crystal & symmetry & system & method & remark & result \\
\hline
ZnInGaO4 & R3m & Ge on Zn's site, ordered model, charge +2, no free-carrier scattering, 1e20 defects/cm³, averaged over directions & r2SCAN + T-matrix and Boltzmann transport & this method missed its lab check on dopants that give free carriers; the real, disordered material conducts heat much less well & lattice thermal conductivity at room temperature with defect scattering from the mass difference only 24.7 W/mK \\
bare Si(100), with buckled dimers (p(2×2)) versus amorphous Al2O3 with 7.2 OH per nm² & - & initial uptake of BCl3 with no inhibitor, precursor at 10 Pa & transition-state theory on HSE06-D3(BJ)//r2SCAN+rVV10 (no better than guessing on published processes) & r2SCAN+rVV10 missed its lab check on sticking probabilities; first steps on ideal surfaces, not a film's selectivity; one patch of a glass that a learned potential made; the slab has a lower form; this approach missed its lab check on selectivity; uptake on bare Si may be too high & log10 uptake rate ratio (bare Si to Al₂O₃) at 400 °C 0.0; log10 uptake rate ratio (bare Si to Al₂O₃) at 500 °C -0.9 \\